* TiMo₃Si₂C₆ (P3m1), uniaxial [0001] strain of +1.5%, laterally clamped: DFT-r2SCAN density of states within about 0.4 eV of the Fermi level 0.421 states/eV per atom, energy relative to the unstrained cell 3.488 meV/atom, uniaxial stress, positive in tension 5.988 GPa
* In₄Sb₃N (P4̄3m): DFT-r2SCAN density of states within about 0.4 eV of the Fermi level 0.360 states/eV per atom, energy of mixing from InSb and InN in the F-43m structure 216.6 meV/atom
* Ti4MoWAl6 (C2/m), +1.6% uniaxial strain along [010]: DFT-HSE06 density of states within about 0.4 eV of the Fermi level 0.467 states/eV per atom, energy relative to the unstrained cell 2.037 meV/atom, uniaxial stress, positive in tension 2.731 GPa
* CaY₂Cu₂Au (I4mm), in the unit cell of CaY₂Pt₂Au: DFT-r2SCAN density of states within about 0.4 eV of the Fermi level 0.598 states/eV per atom
* Nb₅WC₃N₃ (P3m1): DFT (LDA) density of states within about 0.4 eV of the Fermi level 0.349 states/eV per atom
* Ti₃GaB (Cmcm): DFT (LDA) density of states within about 0.4 eV of the Fermi level 0.841 states/eV per atom
* ZrTi₅O₂ (Imm2): DFT-HSE06 (remark: doubtful: the cells may differ in a second way, such as a distortion that only some of them made, so their differences needn't come from the stated change) density of states within about 0.4 eV of the Fermi level 0.342 states/eV per atom, highest zone-centre vibration of the computed cell 615.4 cm⁻¹
* V₂MoTi (Immm): r2SCAN+rVV10 density of states within about 0.4 eV of the Fermi level 1.559 states/eV per atom